Simulation summary

Crystal, Symmetry, System, Theory, Remark, Result
(1 1 0) HfTaCN surface, P4/mmm, slab: large, RPBE, -, RPBE adsorption energy of CO -0.622 eV
(1 1 1) Sc2Ir6B surface, Fm-3m, -, RPBE, -, RPBE adsorption energy of CO -2.135 eV
(0 0 1) Sc5Cu2 surface, I4/mmm, -, RPBE, -, RPBE adsorption energy of CO -3.05 eV
(10-10) Nd3FeGaSe7 surface, P6_3, -, RPBE, -, RPBE adsorption energy of CO -0.68 eV
(0 0 1) Pd5Au7 surface, C2/m, -, RPBE, -, RPBE adsorption energy of CO -1.21 eV; RPBE adsorption energy of COOH -0.33 eV; RPBE adsorption energy difference (CO minus COOH) -0.88 eV
Y2Ru, I4/mcm, (211) surface, RPBE, -, RPBE adsorption energy of CO -2.131 eV
(0001) Hf2GaC surface, P6_3/mmc, slab: large, RPBE, -, RPBE adsorption energy of CO -2.50 eV
(0001) NaLaCu2P2 surface, P-3m1, -, RPBE, relaxed again to a volume 9% larger than its try's, RPBE adsorption energy of CO -0.50 eV
(0001) ZnTi6N4 surface, R-3m, -, RPBE, -, RPBE adsorption energy of CO -2.63 eV
(0 1 0) La2Ru surface, Pnma, -, RPBE, -, RPBE adsorption energy of CO -1.498 eV
(1 1 2) ordered Mg0.5Zn0.5Te surface, P-4m2, -, RPBE, relaxed again to a volume 8% larger than its try's, RPBE adsorption energy of CO -0.26 eV
(0 1 0) SrPd5Sb3 surface, Cmcm, -, RPBE, -, RPBE adsorption energy of CO -1.05 eV
(11-21) Hf6PtAl2 surface, P-62m, -, RPBE, -, RPBE adsorption energy of CO -2.995 eV
NiAs-type VP, P63/mmc, (10-10) surface, RPBE, -, RPBE adsorption energy of CO -0.81 eV
(01-11) Ti2W surface, P-3m1, slab: large, RPBE, -, RPBE adsorption energy of CO -2.506 eV
(0 0 1) PdAu2Se surface, Cmcm, -, RPBE, -, RPBE adsorption energy of CO -0.71 eV; RPBE adsorption energy of COOH -0.26 eV; RPBE adsorption energy difference (CO minus COOH) -0.44 eV
(1 1 0) Zr2RhCu surface, Fm-3m, -, RPBE, -, RPBE adsorption energy of CO -1.91 eV
(1 1 1) UNiIr2 surface, P4/mmm, -, RPBE, -, RPBE adsorption energy of CO -1.553 eV
Ni3IrGe2, Pmc21, (102) surface, RPBE, -, RPBE adsorption energy of CO -1.97 eV
Ta3WRu, Cmcm, -, RPBE, -, RPBE adsorption energy of CO -2.133 eV
(0 0 1) CaNi2As2 surface, I4/mmm, -, RPBE, -, RPBE adsorption energy of CO -0.55 eV
SrPt5Si2, Immm, -, RPBE, -, RPBE adsorption energy of CO -1.599 eV
(10-11) Chevrel-phase TlMo6S8 surface, -, -, RPBE, -, RPBE adsorption energy of CO -0.97 eV
(2 1 1) CuAl2-type Fe2B surface, -, -, RPBE, -, RPBE adsorption energy of CO -1.68 eV; RPBE adsorption energy of COOH -0.94 eV; RPBE adsorption energy difference (CO minus COOH) -0.75 eV
(0 1 0) CaIrB surface, Cmce, slab: large, RPBE, -, RPBE adsorption energy of CO -1.829 eV
(0001) Ta5Ga2C3 surface, R-3m, slab: large, RPBE, -, RPBE adsorption energy of CO -2.174 eV
(0 0 1) Sn4SbSe7 surface, Cm, -, RPBE, relaxed again to a c axis 22% longer than its try's, RPBE adsorption energy of CO -0.03 eV; RPBE adsorption energy of COOH 0.21 eV; RPBE adsorption energy difference (CO minus COOH) -0.24 eV
Ag4ZnGa, Pnma, -, RPBE, relaxed again to a volume 8% larger than its try's, RPBE adsorption energy of CO -0.10 eV; RPBE adsorption energy of COOH 0.22 eV; RPBE adsorption energy difference (CO minus COOH) -0.32 eV
(1 1 0) ZrCu2Cd surface, Fm-3m, -, RPBE, -, RPBE adsorption energy of CO -1.86 eV
(0 0 1) CaPt3As surface, P4/nmm, -, RPBE, -, RPBE adsorption energy of CO -1.83 eV
(1 1 2) beta-Mo2N surface, -, -, RPBE, -, RPBE adsorption energy of CO -1.44 eV
(0 1 0) SrMo5O8 surface, P2_1/c, -, RPBE, -, RPBE adsorption energy of CO -0.37 eV